Within r2SCAN, WAs6O12 (#148) is found to have a net magnetic moment μ of 0.00 μB per atom.

Within r2SCAN+rVV10, Na2Tb3Mg2Zr2B8 (#164) (remark: 4f moments left out) is found to have a net magnetic moment μ of 0.00 μB per atom.

ZnGaIO6 (#150) was studied in r2SCAN+rVV10, where its density equals 6.20 g/cm³, its signed distance to the hull of all other phases (positive above) equals -27 meV atom⁻¹ and its energy of cohesion equals 3.77 eV/atom.

Within r2SCAN+rVV10, CaPr2Sc2O7 (#36) (remark: 4f moments left out) is found to have a net magnetic moment μ of 0.00 μB per atom.